Computed values

* an isolated pair of neutral Cu and Ba atoms, lowest electronic state found, relative to the separate atoms: scalar-relativistic Hartree-Fock (remark: not checked against measurements) interatomic potential energy U(r) at r = 0.3 Å 9655.8 eV, interatomic potential energy U(r) at r = 0.35 Å 6502.0 eV, interatomic potential energy U(r) at r = 0.4 Å 4562.6 eV, interatomic potential energy U(r) at r = 0.45 Å 3203.6 eV, interatomic potential energy U(r) at r = 0.5 Å 2292.4 eV, interatomic potential energy U(r) at r = 0.6 Å 1268.4 eV
* an O vacancy in amorphous In-Ga-Zn oxide (In:Ga:Zn = 3:1:2), 168-atom sample no. 1, Fermi level at the conduction band minimum, against ½O2: HISS (remark: a learned potential made the glass; not checked against measurements; corrected for the glass's own relaxation) formation energy of the energetically most favourable site, charge +2 2.09 eV
* symmetric Σ21 (4-21) [11-2] tilt boundary in FCC Al: RPBE (remark: not checked against measurements) separation energy 1.37 J m⁻²
* triclinic ordered GeSe0.75S0.25 [No. 2], point defect As_i, an ordered alloy, in the growth that favours it most, with chemical potentials relative to the elements of -0.16 eV for As: r2SCAN+rVV10 with HSE06 band edges (remark: a lower state may be missing; not checked against measurements) defect formation enthalpy with the Fermi energy at midgap 1.49 eV
* gas-phase dissociation SiMe2(NHtBu) → SiMe2 + NHtBu: ωB97M-V//ωB97X-D3(BJ) (remark: not checked against measurements) dissociation energy at 0 K 3.06 eV
* 4H-SiC, point defect Ta_i, 4H polytype, charge 0, spin 1/2, about C3v symmetry, nucleus: Ta with 6 C at 2.19 to 2.36 Å and 6 Si at 2.25 to 2.48 Å, part of the defect and with the most spin: PBEsol on HSE06 geometries (remark: transition-metal guests' couplings missed their lab check; much of the isotropic part may be the PAW potential's error; the PAW potential made test molecules' isotropic parts too large; the orbital term is left out, and may be large; the isotropic part lacks core polarization) A_iso(¹⁸¹Ta) -103 MHz
* alpha-quartz SiO2, N_O-H_i complex, charge -1, spin 1/2, about C1 symmetry, nucleus: H with 1 N at 1.08 Å, part of the defect and with the most spin: PBEsol on HSE06 geometries (remark: this charge is never the stable one) ¹H isotropic hyperfine coupling constant 31.7 MHz, electron–nuclear dipolar coupling A_dip of ¹H (A∥ = A_iso + 2A_dip) 21.4 MHz, site spin magnetisation (Voronoi-cell integration) 0.239 electrons
* Pt(111)/wz-Al0.67Sc0.33N(0001)/Pt(111) heterostructure under short-circuit conditions, 8 cation planes thick, ordered alloy with zigzag chains of the rarer cation, fcc Pt strained to fit the film, abrupt single-domain model, planes counted from the interface that the polarization points away from: r2SCAN+rVV10 (remark: not checked against measurements) plane-resolved DOS at E = EF in cation plane no. 7 0.0099 per eV per cation, plane-resolved DOS at E = EF in cation plane no. 8 0.017 per eV per cation
* clean Cu2O(111) surface, ordered monolayer of the carboxylic acid C13H26O2 (R-COOH → RCOO* + H*, R = dodecyl, H* on a surface anion), 4.84 molecules per nm², 3 per cell: optB88-vdW on rev-vdW-DF2 geometries (remark: not checked against measurements; a non-stoichiometric surface may be more stable; not every molecule is bonded to the surface; protons moved, so the layer isn't quite the equation's product; includes a rearrangement of the surface) SAM formation energy per molecule vs the unfunctionalized surface and gas-phase precursor (negative if exothermic) -2.75 eV
* anatase TiO2(001) hydroxylated to 4.7 terminal OH groups/nm², C atom (bonded to 3 H and C; 2.1 Å above the adsorbate-free surface's top heavy atom) of intact adsorbed iPrOH, coverage 0.78 per nm²: r2SCAN ΔSCF on r2SCAN+rVV10 geometries (remark: not checked against measurements; the real surface's full reconstruction is left out) core-level C 1s binding-energy shift (relative to C bonded to 3 H and C in gaseous iPrOH) -0.06 eV, initial-state part of the C 1s shift (relative to C bonded to 3 H and C in gaseous iPrOH) 1.06 eV, final-state (screening) part of the C 1s shift (relative to C bonded to 3 H and C in gaseous iPrOH) -1.12 eV
* H2Se(ads) on β-Si3N4(0001), surface termination 6.0 NH2/nm² + 6.0 NH/nm², coverage 0.67 per nm², reacted: split into SeH (unbound) and H (on N), 1 Se-H bond opened: RPBE-D3//r2SCAN+rVV10 (remark: not checked against measurements; other products may be lower) energy change on reactive adsorption of the gas-phase molecule (negative if exothermic) -0.37 eV
* non-crystalline InGaZnO4 formed by cooling at 270 kelvin per picosecond, H atom (of a hydroxyl; nearest O at 0.987 and 1.83 Å; its O has Zn at 1.97 Å (which has 4 O), In at 2.29 Å (6 O), In at 2.50 Å (6 O)) at interstitial H (charge -1; as a hydroxyl; nearest metals Zn at 2.2 Å, Zn at 2.3 Å, In at 2.5 Å, In at 2.6 Å and In at 2.7 Å): r2SCAN meta-GGA (remark: such values missed their lab check, which had only other elements; a learned potential made the glass; metals trap two of the electrons, and in HSE06 such forms are almost never as stable as charge +1; includes a lasting rearrangement of the glass) ²H C_Q 0.224 MHz, asymmetry parameter η of the electric field gradient tensor 0.04
* the reaction AlH(Me-amd)* → AlH* + Me-amd* on Ni(111), Me-amd: N,N'-dimethylacetamidinate: harmonic transition-state theory on RPBE//rev-vdW-DF2 base-10 logarithm of the forward reaction rate constant in s⁻¹ at 200 °C 12.8, base-10 logarithm of the forward reaction rate constant in s⁻¹ at 300 °C 13.1, base-10 logarithm of the forward reaction rate constant in s⁻¹ at 400 °C 13.1, log10 of the site-normalized backward rate constant in s⁻¹ at unit coverages, 300 °C 11.7
* gaseous tricarbonyl(1,3-cyclohexadiene)ruthenium (Ru(chd)(CO)3), O atom (bonded to C; one of 3 alike), isolated molecule: r2SCAN+rVV10 O–C bond length 1.15 angstrom
* [In(OH)2(H2O)4]⁺ in aqueous solution, octahedral, singlet: B3LYP-D4/C-PCM with no outer waters r(O–H) for the most positive H 0.972 angstrom, ZPE correction 319.5 kJ mol⁻¹, CN of In 6
* phosphorus–platinum neutral-atom pair in isolation, lowest electronic state found, classical scattering by the repulsive part of the potential, by centre-of-mass energy: scalar-relativistic MP2 (remark: not checked against measurements) cross section for momentum transfer at an energy of 100 eV 3.93 Å², cross section for momentum transfer at an energy of 300 eV 2.53 Å², cross section for momentum transfer at an energy of 1000 eV 1.35 Å²
* amorphous In-Ga-O with In:Ga = 1:5, O atom (bonded to 3 Ga; 3.24 Å from the defect) at an O vacancy (charge +2; the missing O was bonded to 3 Ga; nearest metals Ga at 2.0 Å, Ga at 2.1 Å, Ga at 2.5 Å, In at 3.0 Å and Ga at 3.3 Å): HSE06 on r2SCAN geometries (remark: such values missed their lab check; a learned potential made the glass) ¹⁷O C_Q 6.38 MHz
* baddeleyite-type HfO2, point defect Ag_Hf, charge -3: r2SCAN meta-GGA (remark: such values missed their lab check, which had only other elements; the frozen core may make Hf's shifts 10 to 20% too large) Hf 4f initial-state CLS (binding-energy scale, perfect-crystal reference) of one atom at a distance of 3.9 Å from the defect centre -0.85 eV
* α-Al2O3, point defect Cd_Al, net spin 1 μB at charge 0 and 0 μB at charge -1: r2SCAN meta-GGA (remark: such values missed their lab check) 0 K emission peak width (FWHM) for capture of a CBM electron by the 0 charge state 0.57 eV
* dissociative ionization of gas-phase MgClI by electron impact to give MgCl⁺ + I + 2e⁻: r2SCAN-D4//ωB97X-D3(BJ) (remark: not checked against measurements) thermochemical threshold at 0 K 11.14 eV
* Ru-site Cu in amorphous Ru50Zr50, mean over sites: PBEsol on r2SCAN geometries (remark: not checked against measurements; a learned potential made the glass; sites were chosen for an easy hop of the host's atom) binding energy of the solute–V_Ru pair at neighbouring sites (positive = bound) -0.12 eV, hopping barrier to a neighbouring vacant Ru site 0.98 eV
* amorphous Ga-Zn-O with Ga:Zn = 5:1, O atom (bonded to 2 Ga and 1 Zn at 1.84 to 2.03 Å) (the higher in coupling of 2 such), defect-free, quenched sample 2: LAK on r2SCAN geometries (remark: such values missed their lab check; a learned potential made the glass; the sign means little, as η is near 1) ¹⁷O C_Q 2.35 MHz
* gaseous Zn(allyl)Cl⁻, doublet, anion of: (allyl)chlorozinc: ωB97X-D3(BJ) zero-point vibrational energy (ZPVE) 1.891 eV
* diamond cubic Si [Fd-3m], C on Si's site next to N on Si's site, charge 0, spin 1/2, about C3v symmetry, nucleus: Si with 4 Si at 2.35 to 2.36 Å, 6.14 Å from the atom with the most spin, mean of 3 alike: DD-PBE0 on HSE06 geometries (remark: sensitive to the k-mesh) site spin magnetisation (Voronoi-cell integration) 0.009 electrons